First-principles data

We ran DFT-r2SCAN on YbMnSi in P4/nmm and found that its mass density is 7.28 g cm⁻³, its energy relative to competing phases is -52 meV per atom, its E_coh per atom is 3.88 eV/atom and its N(E_F) is 0.51 per eV per atom. When alamosite-type PbGeO3 is calculated with DFT-r2SCAN, the mass density is 6.69 g cm⁻³, the energy relative to competing phases is 12 meV per atom and the E_coh per atom is 4.68 eV/atom. As measured, PbGeO3 (phase not stated) has a density of 6.54 g/cm³ (single crystal). When Cu3MnO6 in P-3m1 is calculated with r2SCAN+U, the mass density is 4.87 g cm⁻³, the energy relative to competing phases is 111 meV per atom and the N(E_F) is 0.30 per eV per atom. When TiCrH4 in P4/mmm (no spin) is calculated with DFT-r2SCAN, the mass density is 4.58 g cm⁻³, the E_coh per atom is 3.12 eV/atom and the N(E_F) is 0.592 per eV per atom. We ran r2SCAN+U on CePO4 in P6222 and found that its mass density is 4.08 g cm⁻³ and its energy relative to competing phases is 30 meV per atom. Measurements on CePO4 (P6222) find a density of 4.19 g/cm³ (hexagonal). We ran DFT-PBE on ScTiGa in P63/mmc and found that its mass density is 4.87 g cm⁻³, its energy relative to competing phases is 68 meV per atom, its E_coh per atom is 4.40 eV/atom and its N(E_F) is 0.61 per eV per atom. We ran r2SCAN+rVV10 on Tl3SbSe3 in R3m and found that its mass density is 7.65 g cm⁻³ and its E_coh per atom is 2.97 eV/atom. We ran DFT-r2SCAN on 8H-SiC and found that its mass density is 3.22 g cm⁻³, its energy relative to competing phases is -300 meV per atom and its E_coh per atom is 6.44 eV/atom. When SiC (6H, P63mc) is measured, the density is 3227 kg/m³ (ceramic). When SiC (zincblende, F-43m) is measured, the cohesive energy is 6.15 eV per atom. We ran DFT-PBE on Hf3GeO8 in P1 and found that its mass density is 8.89 g cm⁻³, its energy relative to competing phases is 41 meV per atom and its E_coh per atom is 6.95 eV/atom. When Mn(OH)Br in C2/m is calculated with r2SCAN+rVV10, the mass density is 4.12 g cm⁻³, the energy relative to competing phases is -41 meV per atom and the E_coh per atom is 3.92 eV/atom. We ran DFT-r2SCAN on NaGaBr2F2 in Cmcm and found that its mass density is 3.64 g cm⁻³, its energy relative to competing phases is 53 meV per atom and its E_coh per atom is 3.46 eV/atom. We ran DFT-PBE on Sc2Co3Si in P63/mmc and found that its mass density is 6.01 g cm⁻³, its energy relative to competing phases is -12 meV per atom, its E_coh per atom is 5.25 eV/atom and its N(E_F) is 0.79 per eV per atom. When Cs2FeCrS4 in Imm2 is calculated with DFT-r2SCAN, the mass density is 3.48 g cm⁻³, the energy relative to competing phases is 5 meV per atom and the E_coh per atom is 3.83 eV/atom. When Ta6Ni8Os8Si7 in Fm-3m is calculated with DFT-r2SCAN, the mass density is 14.17 g cm⁻³, the energy relative to competing phases is 33 meV per atom, the E_coh per atom is 6.78 eV/atom and the N(E_F) is 0.42 per eV per atom. We ran DFT-r2SCAN on LiCoAlH5 in Imm2 (no spin) and found that its mass density is 3.00 g cm⁻³, its E_coh per atom is 2.87 eV/atom and its N(E_F) is 0.01 per eV per atom. When YBi3O6 in R-3 is calculated with DFT-r2SCAN, the mass density is 7.79 g cm⁻³, the energy relative to competing phases is 88 meV per atom and the E_coh per atom is 4.66 eV/atom.